Task: estimate the DFT-r2SCAN result for IrCeSb in Pnma.
Answer: volume dependence of the magnetic moment, ∂ln m/∂ln V 1.99 and hydrostatic bulk modulus 111 GPa

Q: What does DFT-r2SCAN give for NbV8Al2 in C2/m?
A: The volume dependence of the magnetic moment, ∂ln m/∂ln V is 5.94 and the hydrostatic bulk modulus is 122 GPa.

Q: What does DFT-r2SCAN give for Cr2Zr2Si2C in C2/m?
A: The volume dependence of the magnetic moment, ∂ln m/∂ln V is 4.46 and the hydrostatic bulk modulus is 155 GPa.

Task: estimate the DFT-r2SCAN result for GaRuNiHf in F-43m.
Answer: volume dependence of the magnetic moment, ∂ln m/∂ln V 8.12 and hydrostatic bulk modulus 187 GPa

Q: What does DFT-r2SCAN give for NiCoTi4 in F-43m?
A: The volume dependence of the magnetic moment, ∂ln m/∂ln V is 5.01 and the hydrostatic bulk modulus is 153 GPa.

Task: estimate the r2SCAN+U result for MgMn2P2O8F2 in P-1.
Answer: volume dependence of the magnetic moment, ∂ln m/∂ln V 0.16 and hydrostatic bulk modulus 89.2 GPa

Q: What does DFT-r2SCAN give for CaFe2AsN in Cmcm?
A: The volume dependence of the magnetic moment, ∂ln m/∂ln V is 0.82 and the hydrostatic bulk modulus is 106 GPa.

Q: What does DFT-r2SCAN give for NiLa3Ge2 in Pnma?
A: The volume dependence of the magnetic moment, ∂ln m/∂ln V is 1.72 and the hydrostatic bulk modulus is 53.9 GPa.